Hf2SbSe6 (C2/m) was studied in r²SCAN+rVV10, where its (ρλ)_max (worst transport axis) equals 255 ×10⁻¹⁶ Ω m².

Within DFT (r2SCAN), fluorite-type lead difluoride is found to have a VB1–VB2 splitting of 1.63 eV.

Within DFT (r2SCAN), LaMnSe₃ (Pnma) is found to have a lanthanum electric field gradient (Vzz) of -2.44 ×10²¹ V/m², a quadrupole asymmetry parameter for lanthanum of 0.00, an absolute value of eQV_zz/h at the lanthanum nucleus of 12.2 MHz, a highest nuclear quadrupole resonance frequency of lanthanum of 2.61 MHz, a manganese electric field gradient (Vzz) of 1.81 ×10²¹ V/m² and a quadrupole asymmetry parameter for manganese of 0.66.

Ti2Mo6Al (C2/m) was studied in DFT (r2SCAN) (remark: metallic, and in good metals electrons carry most of the heat), where its bulk/shear modulus ratio equals 2.73, its longitudinal wave velocity equals 6.16 km s⁻¹, its transverse acoustic velocity equals 3.06 km s⁻¹, its Debye-averaged speed of sound equals 3.43 km s⁻¹, its Debye temperature equals 408 K and its theoretical minimum κL equals 1.1 W/m-K.

dibarium silicide (P6̄2m) was studied in DFT (r2SCAN), where its intensity reflection coefficient at 450 nm equals 47 %, its intensity reflection coefficient at 550 nm equals 46 %, its intensity reflection coefficient at 633 nm equals 49 % and its intensity reflection coefficient at 650 nm equals 50 %.

Within DFT (r2SCAN), La₂YInC (P4/mmm) is found to have a real permittivity ε′ at 633 nm of 3.9 and an imaginary part of the dielectric function at 633 nm of 17.

Within r²SCAN+rVV10, cadmium(II) iodide (P3̄m1) is found to have an electron effective mass for density of states calculations of 1.2 mₑ, a conduction band effective density of states Nc at room temperature of 3.4e+19 per cm³, a splitting between the lowest and second-lowest conduction bands of 0.04 eV, an effective mass of holes of 1.5 mₑ, a hole DOS mass mdh of 5.3 mₑ and a hole effective density of states (Nv) at room temperature of 3.1e+20 per cm³.

Within r²SCAN+rVV10, silicon(II) chloride (Pnma) is found to have a VB1–VB2 splitting of 0.00 eV.